* grain boundary diffusion of Ta along the Σ5 (210)[001] symmetric tilt grain boundary in fcc Ir: RPBE (remark: the same calculation in r2SCAN missed its lab check) activation energy including any defect formation (along [001]) 2.79 eV, activation energy including any defect formation (along [1-20]) 2.83 eV, activation energy in the easiest direction minus the bulk's -1.32 eV, activation energy in the easiest direction minus the bulk's, plus the segregation energy -1.48 eV